gaseous Zn(CH2SiMe3)Cl (name: chloro(trimethylsilylmethyl)zinc) was studied in G0W0@ωB97X-D3(BJ)//ωB97X-D3(BJ) (remark: not checked against measurements), where its BE of occupied level 2 (levels counted from the highest, degeneracies grouped) equals 10.9 eV, its BE of occupied level 3 (levels counted from the highest, degeneracies grouped) equals 11.0 eV, its BE of occupied level 4 (levels counted from the highest, degeneracies grouped) equals 11.3 eV, its BE of occupied level 5 (levels counted from the highest, degeneracies grouped) equals 11.8 eV, its BE of occupied level 6 (levels counted from the highest, degeneracies grouped) equals 12.8 eV and its BE of occupied level 7 (levels counted from the highest, degeneracies grouped) equals 13.7 eV. gaseous SnMe(CF3) (name: methyl(trifluoromethyl)tin) was studied in G0W0@ωB97X-D3(BJ)//ωB97X-D3(BJ) (remark: not checked against measurements), where its BE of occupied level 2 (levels counted from the highest, degeneracies grouped) equals 10.6 eV, its BE of occupied level 3 (levels counted from the highest, degeneracies grouped) equals 14.4 eV, its BE of occupied level 4 (levels counted from the highest, degeneracies grouped) equals 14.4 eV, its BE of occupied level 5 (levels counted from the highest, degeneracies grouped) equals 14.4 eV, its BE of occupied level 6 (levels counted from the highest, degeneracies grouped) equals 14.8 eV and its BE of occupied level 7 (levels counted from the highest, degeneracies grouped) equals 15.1 eV. Within G0W0@ωB97X-D3(BJ)//ωB97X-D3(BJ), gaseous TeH(CF3) (name: hydrido(trifluoromethyl)tellurium) (remark: not checked against measurements) is found to have a BE of occupied level 2 (levels counted from the highest, degeneracies grouped) of 11.9 eV, a BE of occupied level 3 (levels counted from the highest, degeneracies grouped) of 13.2 eV, a BE of occupied level 4 (levels counted from the highest, degeneracies grouped) of 15.3 eV, a BE of occupied level 5 (levels counted from the highest, degeneracies grouped) of 16.0 eV, a BE of occupied level 6 (levels counted from the highest, degeneracies grouped) of 17.0 eV and a BE of occupied level 7 (levels counted from the highest, degeneracies grouped) of 18.5 eV. Within G0W0@ωB97X-D3(BJ)//ωB97X-D3(BJ), gaseous SnF4(OMe2) (name: (dimethyl ether)tetrafluorotin) (remark: not checked against measurements) is found to have a BE of occupied level 2 (levels counted from the highest, degeneracies grouped) of 14.2 eV, a BE of occupied level 3 (levels counted from the highest, degeneracies grouped) of 14.2 eV, a BE of occupied level 4 (levels counted from the highest, degeneracies grouped) of 14.5 eV, a BE of occupied level 5 (levels counted from the highest, degeneracies grouped) of 14.6 eV, a BE of occupied level 6 (levels counted from the highest, degeneracies grouped) of 14.9 eV and a BE of occupied level 7 (levels counted from the highest, degeneracies grouped) of 15.5 eV. Within G0W0@ωB97X-D3(BJ)//ωB97X-D3(BJ), gaseous Sn(vinyl)4 (name: tetravinyltin) (remark: not checked against measurements) is found to have a BE of occupied level 2 (levels counted from the highest, degeneracies grouped) of 10.2 eV, a BE of occupied level 3 (levels counted from the highest, degeneracies grouped) of 10.6 eV, a BE of occupied level 4 (levels counted from the highest, degeneracies grouped) of 10.8 eV, a BE of occupied level 5 (levels counted from the highest, degeneracies grouped) of 13.1 eV, a BE of occupied level 6 (levels counted from the highest, degeneracies grouped) of 13.9 eV and a BE of occupied level 7 (levels counted from the highest, degeneracies grouped) of 14.7 eV. gaseous GaH2Br (name: bromodihydridogallium) was studied in G0W0@ωB97X-D3(BJ)//ωB97X-D3(BJ) (remark: not checked against measurements), where its BE of occupied level 2 (levels counted from the highest, degeneracies grouped) equals 11.0 eV, its BE of occupied level 3 (levels counted from the highest, degeneracies grouped) equals 11.8 eV, its BE of occupied level 4 (levels counted from the highest, degeneracies grouped) equals 12.4 eV, its BE of occupied level 5 (levels counted from the highest, degeneracies grouped) equals 15.9 eV, its BE of occupied level 6 (levels counted from the highest, degeneracies grouped) equals 23.9 eV and its BE of occupied level 7 (levels counted from the highest, degeneracies grouped) equals 27.2 eV. gaseous ZnH(OtBu) (name: (tert-butoxo)hydridozinc) was studied in G0W0@ωB97X-D3(BJ)//ωB97X-D3(BJ) (remark: not checked against measurements), where its BE of occupied level 2 (levels counted from the highest, degeneracies grouped) equals 10.0 eV, its BE of occupied level 3 (levels counted from the highest, degeneracies grouped) equals 11.9 eV, its BE of occupied level 4 (levels counted from the highest, degeneracies grouped) equals 12.3 eV, its BE of occupied level 5 (levels counted from the highest, degeneracies grouped) equals 13.0 eV, its BE of occupied level 6 (levels counted from the highest, degeneracies grouped) equals 13.1 eV and its BE of occupied level 7 (levels counted from the highest, degeneracies grouped) equals 14.0 eV. gaseous MgCp(CF3) (name: (cyclopentadienyl)(trifluoromethyl)magnesium) was studied in G0W0@ωB97X-D3(BJ)//ωB97X-D3(BJ) (remark: not checked against measurements), where its BE of occupied level 2 (levels counted from the highest, degeneracies grouped) equals 10.6 eV, its BE of occupied level 3 (levels counted from the highest, degeneracies grouped) equals 13.7 eV, its BE of occupied level 4 (levels counted from the highest, degeneracies grouped) equals 14.1 eV, its BE of occupied level 5 (levels counted from the highest, degeneracies grouped) equals 14.1 eV, its BE of occupied level 6 (levels counted from the highest, degeneracies grouped) equals 14.3 eV and its BE of occupied level 7 (levels counted from the highest, degeneracies grouped) equals 14.6 eV. gaseous GaFI2 (name: fluorodiiodogallium) was studied in G0W0@ωB97X-D3(BJ)//ωB97X-D3(BJ) (remark: not checked against measurements), where its BE of occupied level 2 (levels counted from the highest, degeneracies grouped) equals 10.7 eV, its BE of occupied level 3 (levels counted from the highest, degeneracies grouped) equals 10.9 eV, its BE of occupied level 4 (levels counted from the highest, degeneracies grouped) equals 11.6 eV, its BE of occupied level 5 (levels counted from the highest, degeneracies grouped) equals 13.5 eV, its BE of occupied level 6 (levels counted from the highest, degeneracies grouped) equals 14.5 eV and its BE of occupied level 7 (levels counted from the highest, degeneracies grouped) equals 16.3 eV. gaseous AlCl2(NiPr2) (name: dichloro(diisopropylamido)aluminium) was studied in G0W0@ωB97X-D3(BJ)//ωB97X-D3(BJ) (remark: not checked against measurements), where its BE of occupied level 2 (levels counted from the highest, degeneracies grouped) equals 11.2 eV, its BE of occupied level 3 (levels counted from the highest, degeneracies grouped) equals 11.8 eV, its BE of occupied level 4 (levels counted from the highest, degeneracies grouped) equals 12.0 eV, its BE of occupied level 5 (levels counted from the highest, degeneracies grouped) equals 12.3 eV, its BE of occupied level 6 (levels counted from the highest, degeneracies grouped) equals 12.4 eV and its BE of occupied level 7 (levels counted from the highest, degeneracies grouped) equals 12.5 eV. Within G0W0@ωB97X-D3(BJ)//ωB97X-D3(BJ), gaseous Al(OSiH3) (name: (siloxo)aluminium) (remark: not checked against measurements) is found to have a BE of occupied level 2 (levels counted from the highest, degeneracies grouped) of 11.6 eV, a BE of occupied level 3 (levels counted from the highest, degeneracies grouped) of 13.7 eV, a BE of occupied level 4 (levels counted from the highest, degeneracies grouped) of 15.3 eV, a BE of occupied level 5 (levels counted from the highest, degeneracies grouped) of 18.5 eV and a BE of occupied level 6 (levels counted from the highest, degeneracies grouped) of 30.0 eV. Within G0W0@ωB97X-D3(BJ)//ωB97X-D3(BJ), gaseous In(NHMe) (name: (methylamido)indium) (remark: not checked against measurements) is found to have a BE of occupied level 2 (levels counted from the highest, degeneracies grouped) of 8.5 eV, a BE of occupied level 3 (levels counted from the highest, degeneracies grouped) of 12.3 eV, a BE of occupied level 4 (levels counted from the highest, degeneracies grouped) of 13.8 eV, a BE of occupied level 5 (levels counted from the highest, degeneracies grouped) of 14.3 eV, a BE of occupied level 6 (levels counted from the highest, degeneracies grouped) of 15.5 eV and a BE of occupied level 7 (levels counted from the highest, degeneracies grouped) of 20.8 eV. Within G0W0@ωB97X-D3(BJ)//ωB97X-D3(BJ), gaseous SbH2(iPr) (name: dihydrido(isopropyl)antimony) (remark: not checked against measurements) is found to have a BE of occupied level 2 (levels counted from the highest, degeneracies grouped) of 10.6 eV, a BE of occupied level 3 (levels counted from the highest, degeneracies grouped) of 11.8 eV, a BE of occupied level 4 (levels counted from the highest, degeneracies grouped) of 12.4 eV, a BE of occupied level 5 (levels counted from the highest, degeneracies grouped) of 13.8 eV, a BE of occupied level 6 (levels counted from the highest, degeneracies grouped) of 14.3 eV and a BE of occupied level 7 (levels counted from the highest, degeneracies grouped) of 14.9 eV. Within G0W0@ωB97X-D3(BJ)//ωB97X-D3(BJ), gaseous Zn(EtCp)2 (name: bis(ethylcyclopentadienyl)zinc) (remark: not checked against measurements) is found to have a BE of occupied level 2 (levels counted from the highest, degeneracies grouped) of 8.3 eV, a BE of occupied level 3 (levels counted from the highest, degeneracies grouped) of 8.6 eV, a BE of occupied level 4 (levels counted from the highest, degeneracies grouped) of 11.6 eV, a BE of occupied level 5 (levels counted from the highest, degeneracies grouped) of 11.9 eV, a BE of occupied level 6 (levels counted from the highest, degeneracies grouped) of 12.2 eV and a BE of occupied level 7 (levels counted from the highest, degeneracies grouped) of 12.7 eV. Within G0W0@ωB97X-D3(BJ)//ωB97X-D3(BJ), gaseous GaOBr (name: bromooxogallium) (remark: not checked against measurements) is found to have a BE of occupied level 2 (levels counted from the highest, degeneracies grouped) of 11.9 eV, a BE of occupied level 3 (levels counted from the highest, degeneracies grouped) of 12.5 eV, a BE of occupied level 4 (levels counted from the highest, degeneracies grouped) of 15.2 eV, a BE of occupied level 5 (levels counted from the highest, degeneracies grouped) of 25.3 eV, a BE of occupied level 6 (levels counted from the highest, degeneracies grouped) of 25.7 eV and a BE of occupied level 7 (levels counted from the highest, degeneracies grouped) of 28.1 eV. gaseous InMe2(SMe) (name: (methanethiolato)dimethylindium) was studied in G0W0@ωB97X-D3(BJ)//ωB97X-D3(BJ) (remark: not checked against measurements), where its BE of occupied level 2 (levels counted from the highest, degeneracies grouped) equals 9.2 eV, its BE of occupied level 3 (levels counted from the highest, degeneracies grouped) equals 9.7 eV, its BE of occupied level 4 (levels counted from the highest, degeneracies grouped) equals 11.9 eV, its BE of occupied level 5 (levels counted from the highest, degeneracies grouped) equals 13.2 eV, its BE of occupied level 6 (levels counted from the highest, degeneracies grouped) equals 13.9 eV and its BE of occupied level 7 (levels counted from the highest, degeneracies grouped) equals 14.7 eV.